Calculated properties

the prereaction complex for gas-phase formation of Ti(CH3O)3Br and HBr from Ti(CH3O)2Br2 and CH3OH by protonolysis (singlet) was studied in ωB97X-D3(BJ), where its r(Ti–Br) of the scissile bond equals 2.44 angstrom, its Ti-Br Mayer bond order (bond broken by the reaction) equals 0.87, its r(H–O) of the scissile bond equals 0.97 angstrom, its H-O Mayer bond order (bond broken by the reaction) equals 0.93, its Ti–O separation for the bond created by the reaction equals 2.21 angstrom and its Mayer bond order of the new Ti–O bond made by the reaction equals 0.35.